Computed values

| Crystal | Space group | Theory | Main component V$_{zz}$ of the EFG tensor at Sr [×10²¹ V/m²] | EFG asymmetry (Sr) | Modulus of the strontium nuclear quadrupole coupling e²Qq/h [MHz] | Highest zero-field quadrupole resonance frequency of the Sr nuclei [MHz] | Main component V$_{zz}$ of the EFG tensor at Fe [×10²¹ V/m²] | EFG asymmetry (Fe) |
|---|---|---|---|---|---|---|---|---|
| Sr2FeO4 | I4/mmm | r²SCAN+U | -2.23 | 0.00 | 16.4 | 2.74 | -1.50 | 0.00 |